Q: What does r²SCAN+rVV10 give for the (101) GeMg8Sb surface (P4mm)?
A: The surface energy γ is 0.8 J m-2.

Task: estimate the r²SCAN+U result for VO(SO4) (P4).
Answer: magnetic moment per atom 0.1 μB per atom

Task: estimate the r2SCAN meta-GGA result for the (104) AlRu4Si3 surface (P4/mmm).
Answer: electron work function 4.8 eV

Q: What does optB86b-vdW give for Ge2Te3 (P-31m)?
A: The magnetic moment per atom is 0.0 μB per atom.

Task: estimate the r²SCAN+rVV10 result for Ag2ZnSnS4 (silver zinc tin sulfide) (I-4).
Answer: enthalpy of formation -0.5 eV/atom

Task: estimate the linear response in r²SCAN result for AsCu6Ge (Fm-3m).
Answer: electron-phonon coupling parameter λ_el-ph 0.40

Q: What does r2SCAN meta-GGA give for Ga3Al (Cm)?
A: The G-modulus is 46 GPa and the elastic modulus (E) is 112 GPa.

Task: estimate the r²SCAN, for its lowest face result for GeMg4Ni (P4/nbm).
Answer: surface energy γ 0.90 J m-2 and electron work function 3.51 eV

Task: estimate the HSE06 hybrid DFT result for GdAu3O6 (Pmmn).
Answer: volume per atom 14 Å³ per atom

Q: What does r²SCAN+rVV10 give for 4H-tin(IV) selenide (P6_3mc)?
A: The bulk elastic modulus is 32 GPa.

Task: estimate the r2SCAN meta-GGA result for Be3HgI8 (Cc).
Answer: magnetic moment per atom 0.0 μB per atom

Q: What does HSE06 hybrid DFT give for Si2TeS (P1)?
A: The calculated min. direct gap is 1.16 eV.